crystal, symmetry, system, functional, remark, result, measured
tetragonal NiIrSrSb2, "P4/nmm, No. 129", "(100) face, slab thickness = 13.6 Å", hybrid DFT (HSE06), -, theoretical band gap Eg 0.00 eV, -
AlB2-type scandium diboride, -, "carbon dopant on a boron site, 1 out of 16", AM05, -, density of electronic states g(E) within roughly 0.4 eV on either side of the Fermi level 0.299 states/eV per atom, -
AlB2-type titanium diboride, -, "selenium dopant on a boron site, 1 out of 16", DFT-PBEsol, -, ΔE_sub 6.28 eV, -
cubic Al2Ta3C, "P4132, No. 213", "molybdenum dopant on a tantalum site, 1 out of 12", DFT (r2SCAN), doubtful, ΔE_sub 0.58 eV, -
Zr3O, P6322, "Ni substituting for Zr, 1 in 18", DFT-PBEsol, -, density of electronic states g(E) within roughly 0.4 eV on either side of the Fermi level 0.727 states/eV per atom, -
monoclinic Pt6Rh2CoSc3, "C2/m, No. 12", -, DFT (r2SCAN), -, density of electronic states g(E) within roughly 0.4 eV on either side of the Fermi level 0.639 states/eV per atom; spin polarization near EF -9.77 %; maximum spin magnetic moment on a single atom 2.164 Bohr magnetons, -
orthorhombic Cu3AgSr2P4, "C222, No. 21", "gold dopant on a copper site (5-fold site), 1 out of 9", BEEF-vdW, -, density of electronic states g(E) within roughly 0.4 eV on either side of the Fermi level 0.363 states/eV per atom, -
CuTa2O6, Imm2, "(100) surface, 5.7 Å film", hybrid DFT (HSE06), -, theoretical band gap Eg 2.84 eV, bulk CuTa2O6 (phase not stated): band gap 2.4 eV (approximate)